tetragonal GaPt5P (space group P4/mmm, tetragonal) (cell and coordinates from the r²SCAN meta-GGA) was studied in HSE06 + Boltzmann transport with a constant mean free path (remark: the same calculation in r2SCAN missed its lab check; the lattice has imaginary phonons at 295 K in one or more functionals), where its 295 K Hall concentration (unsigned, from the mean Hall coefficient) equals 0.736 ×10²² cm⁻³ and its Hall mobility μH at 295 K per nanometer of mean free path equals 1.97 cm2/V·s.

the gas-phase reaction Mo(N(CH3)2)4 + SiH3OH → Mo(N(CH3)2)3(OSiH3) + HN(CH3)2 (second reactant: a molecular model of a lone silanol, in its smallest model; surface modeled: silica) was studied in PBE0-D3(BJ)//ωB97X-D3(BJ) (remark: not checked against measurements), where its reaction enthalpy ΔHr (298 K) equals -23.6 kJ mol⁻¹.

The reaction MoOF4 → MoOF3* + F* on bare ruthenium(0001) (slab cell with a surface area of 1.01 nm²) was studied in rev-vdW-DF2//r2SCAN+rVV10 (remark: not checked against measurements), where its adsorbed-product state energy with respect to the isolated reactants equals -1.99 eV.

Within scalar-relativistic r2SCAN, an isolated system of one neutral nitrogen atom and one neutral argon atom (most stable electronic state found) is found to have an E_HOMO at R = 0.35 Å of -3.80 eV, an E_HOMO at R = 0.4 Å of -3.75 eV, an E_HOMO at R = 0.45 Å of -3.84 eV, an E_HOMO at R = 0.5 Å of -4.34 eV, an E_HOMO at R = 0.6 Å of -4.88 eV and an E_HOMO at R = 0.7 Å of -3.86 eV.

Within r2SCAN ΔSCF, an O atom (of a hydroxyl; neighbours Zn at 2.02 Å (which has 4 O), Zn at 2.05 Å (4 O), In at 2.30 Å (6 O); H at 0.993 Å; 0.99 Å from the defect) at interstitial H (charge +1; as a hydroxyl; nearest metals Zn at 2.3 Å, Zn at 2.4 Å, In at 2.7 Å, In at 2.8 Å and Ga at 2.9 Å) in amorphous InGaZnO_x (In/Ga/Zn molar ratio 4/2/3) (remark: a learned potential made the glass; the structure isn't a minimum in HSE06; includes a lasting rearrangement of the glass; without the cell's charged background, about 0.2 eV higher per unit of positive charge) is found to have a ΔEB(O 1s) with respect to the pristine-film O average of 1.49 eV.

decomposition of adsorbed Mo(PF3)4 to adsorbed Mo(PF3)3 and adsorbed PF3 on the Mo(110) surface was studied in optB88-vdW//rev-vdW-DF2 (remark: this method puts whole depositions too far uphill), where its surface reaction energy ΔE, each adsorbate in its own cell equals -0.64 eV.

Within r2SCAN+rVV10, the etch step (*O)(*Si)(*SiH)SiF + HF(g) + H2O(g) → (*Si)(*SiH)SiF2···*OH + H2O(g) (HF adding across the Si-O back bond, with H2O as the proton's relay; O inserted in one of its back bonds) on Si(100)-(2×1), with one H on each dimer atom (1.18 nm² cell) (remark: its k-points omit Γ, so the gap may be too wide) is found to have an E_LUMO − E_vac of the slab (after the step, any gaseous product desorbed) of -3.78 eV.

An inhibitor layer of aniline (bound by aniline → C6H6N* + ½ H2) on bare copper(100) (slab cell with a surface area of 1.01 nm²) was studied in rev-vdW-DF2//r2SCAN+rVV10 (remark: r2SCAN+rVV10 missed its lab check on layers' densities and losses), where its number of molecules per unit area at saturation (until sites run out or further molecules gain over 0.6 eV less than the first) equals 3.9 molecules per nm².

Within rev-vdW-DF2, substitutional H at the Cu site 1.0 Å below the Al-terminated θ-CuAl2(001) surface (H sits at the side of the vacancy, whose formation is included) is found to have a height of H relative to the top atomic plane of the clean surface of 0.76 Å, a displacement Δr of H from its nominal lattice site of 2.02 Å, a closest hydrogen–aluminum contact distance of 1.79 Å, a q_Bader(H) of -0.81 e and a Δr_max (host atoms) of 0.36 Å.

Within DFT (r2SCAN), an O atom (bonded to 1 In, 2 Ga and 1 Zn; 3.78 Å from the defect) at interstitial H (charge -1; as H on metal; nearest metals In at 1.9 Å, In at 1.9 Å, Zn at 2.7 Å, In at 3.2 Å and In at 3.3 Å) in amorphous InGaZnO_x (In/Ga/Zn molar ratio 3/2/1) (remark: not checked against measurements; a learned potential made the glass; usually not the lowest form at this charge; without the cell's charged background, about 0.2 eV higher per unit of positive charge; with the core hole its sign may differ) is found to have a ΔEB(O 1s, initial state) with respect to the pristine-film O average of -0.06 eV and a ΔEB(O 1s, initial state) with respect to the same site in the defect-free cell of -0.20 eV.

B–O scission by aqueous F⁻ in borosilicate glass modeled as the B(OH)2–OSi(OH)3 cluster (1 M etchant, 3 more waters treated explicitly, associative channel, distinct from the lowest-lying path found) was studied in r2SCAN-D4/SMD//B3LYP-D4 (remark: this method missed its lab check), where its Gibbs energy of activation at 25 °C taken as the largest increase from the reactants or any preceding minimum equals 69.8 kJ mol⁻¹.

Within RPBE//rev-vdW-DF2, nitrogen adatom layer on the RhAl(110) surface exposing both aluminum and rhodium (lateral cell area: 1.01 nm²) (remark: not checked against measurements) is found to have an E_form per adsorbate (mean, 1.0 nm⁻², N2(g) reference) of 0.60 eV and an E_form per adsorbate (mean, 4.0 nm⁻², N2(g) reference) of 0.59 eV.

Within LC-ωPBE-D3(BJ)/SMD//B3LYP-D4 with no outer waters, the aqueous conversion of [ZnF3(H2O)2]⁻ (trigonal bipyramidal, singlet) to [ZnF3(H2O)]⁻ (tetrahedral, singlet) (balanced by liquid water) (remark: not checked against measurements) is found to have a standard Gibbs energy change at 25 °C of -16.3 kJ mol⁻¹.

Within RPBE-D3//r2SCAN+rVV10, AlCl3 adsorbed on amorphous HfO2 with 6.7 F per nm² (undissociated, 0.84 molecules/nm²) (remark: not checked against measurements; one small patch, and a learned potential made the glass; the surface is metastable, as it has a lower form) is found to have a ΔE_ads relative to ½ Al2Cl6(g) of -1.18 eV.

The reaction Si-C + NH3 → Si-NH2 + H-C of one molecule with one Si-C bond in SiCO glass without hydrogen (carbon content 9 at.%, represented by Si42C10O64) (at one 1.89 Å bond picked as typical, with the attacked Si bonded to 3 O and 1 C, and the leaving C to 4 Si at angles of 107°, 114° and 117° to the bond, in the product) was studied in r2SCAN+rVV10 (remark: the glass is a bond-switching model), where its Bader atomic charge Q of the attacked silicon centre equals 3.20 e, its partial charge (Bader) on the leaving C equals -2.15 e, its partial charge (Bader) on the molecule's N equals -1.66 e and its Bader charge q(H) of the transferred atom equals 0.04 e.

Within DFT (r2SCAN), GaN (P63mc) with Ge on 2.08% of the N sites (9.2×10²⁰ cm⁻³) (periodic array of neutral dopants, at the undoped r2SCAN lattice, no spin-orbit coupling) (remark: not checked against measurements) is found to have a band velocity relative to the undoped band's (corrected for the array's band folding, valence band, at the level that one hole per dopant would reach) of 0.92, a surviving spectral weight of the unfolded band (VB, at the energy for 1 hole/dopant) of 74 %, a share of the band on Ge (valence band, at the level that one hole per dopant would reach) of 0.7 % and a share of the band on the replaced atom before doping (valence band, at the level that one hole per dopant would reach) of 1.6 %.